DFT results

## HgZnSe₂ [Ibam]
DFT-r2SCAN results
computed minimum vertical gap between the valence and conduction bands: 2.03 eV

## IrZn₂Sb [P6₃cm]
r2SCAN+rVV10 results
net magnetic moment μ: 0.00 μB/atom

## Ga₂SnVO₄ [P2₁/m]
r2SCAN+U+rVV10 results
remark: the magnetic order is undecided
net magnetic moment μ: 0.00 μB/atom

## In₂HfO₅ [P3̄m1]
DFT-r2SCAN results
crystallographic density D_x: 7.56 g/cm3
energy above the convex hull of competing phases: 245 meV per atom
cohesive energy per atom: 5.51 eV/atom